DFT-PBE gives B6As (R-3m) an energy of formation of -0.17 eV/atom.

DFT-PBE predicts that PbWO5 (Pc, No. 7) (on the lattice of SnWO5) has a theoretical smallest direct gap of 1.044 eV.